[DFT (r2SCAN)] Nb-Ru-Sn compound NbRu4Sn3 (I4/mmm, No. 139), 119Sn Mössbauer spectrum: mean isomer shift against CaSnO3 or SnO2 = 1.28 mm/s
[r²SCAN+rVV10] Sn3Se2S (Immm, No. 71), 119Sn Mössbauer spectrum: mean isomer shift against CaSnO3 or SnO2 = 3.72 mm/s
[DFT (r2SCAN)] Ba-Zn-Ga-Sn compound Ba2ZnGa3Sn4 (P-4m2, No. 115), 119Sn Mössbauer spectrum: mean isomer shift against CaSnO3 or SnO2 = 2.14 mm/s
[r²SCAN+rVV10] Sn3S2Cl2 (C2/m), 119Sn Mössbauer spectrum: mean isomer shift against CaSnO3 or SnO2 = 3.65 mm/s